r2SCAN+D3(BJ)-ATM+SOC predicts that the (001) surface of Zr2Pd2Au [Cmcm] (9.7 Å film) has a density of states within about 0.2 eV of the Fermi level of 0.687 states/eV per atom.
PBEsol+DMFT gives intermetallic TaRu3Co2Al4 [No. 38] a largest lasting moment of a d shell in the paramagnet of 0.165 μB, a largest instantaneous moment of a d shell of 1.428 μB and a mass enhancement of the quasiparticles of 1.277.
r2SCAN meta-GGA predicts that Zn substituting for Cd in AgCd2AlO4 [I-42m] (1 in 8) has a lattice constant a of 5.085 Å, a lattice constant c of 8.649 Å, a mean distance from the doped site to its 4 nearest neighbours of 1.981 Å and a change in volume per atom of -2.406 %.
r2SCAN meta-GGA gives a F-for-O substitution (F_O) (site 1 of 2) in 6H-BaRuO3 [No. 194] (1 in 18) a density of states within about 0.4 eV of the Fermi level of 0.630 states/eV per atom.
r2SCAN meta-GGA predicts that a neutral Ge vacancy defect (Vac_Ge) (next to 2 Co and 2 Ru) in lanthanum cobalt ruthenium germanide La2Co3RuGe4 [No. 115] (30-atom cell, from the pure elements) has a formation energy of 3.12 eV.
DFT-LDA predicts that an As-for-O substitution (As_O) (site 2 of 2) in minium (Pb3O4) (1 in 16) (remark: doubtful: it includes the strain energy of another functional's geometry) has a substitution energy of 4.35 eV.
HSE06 hybrid DFT predicts that intermetallic Ni3In4 [No. 12] has a calculated band gap of 0.00 eV.
r2SCAN meta-GGA gives intermetallic ScPdIn5 [No. 123] a density of states within about 0.4 eV of the Fermi level of 0.377 states/eV per atom.